According to r²SCAN+rVV10, Li<sub>2</sub>ZnSiS<sub>4</sub> (I-4, no. 82) has a density of 2.56 g/cm^3, a decomposition energy (negative if stable) of -24 meV per atom and an atomisation energy per atom of 3.93 eV per atom.